DFT results

According to LDA, cubic GeTe (space group Fm-3m) (remark: doubtful: the gap is so narrow that the bands may be crossed or inverted) has a calculated direct band gap of 0.135 eV.
According to BLYP+D3(BJ), Cs2HgNa2Sb2 (space group No. 166) has a calculated direct band gap of 0.795 eV.
According to PBE0, ordered SrZr0.5Ti0.5O3 (space group No. 12) (-0.8% (001) biaxial strain) has a calculated direct band gap of 5.014 eV.
According to GW (G₀W₀@r2SCAN), ordered GeS0.5Se1.5 (space group No. 8) (-2.4% (001) biaxial strain) has a calculated direct band gap of 2.700 eV.
At the PBEsol level, As4BeMgSi2 (space group No. 82) shows a calculated direct band gap of 1.050 eV.
At the WC level, C40 Si2W (remark: doubtful: the gap is so narrow that the bands may be crossed or inverted) shows a calculated direct band gap of 0.674 eV.
According to HISS, ordered Zn0.5Cd0.5P2 (space group No. 7) (+1.5% [010]/[001] shear strain) has a calculated direct band gap of 2.765 eV.
According to HSE06, PbSr2 (space group No. 225) has a calculated direct band gap of 0.892 eV.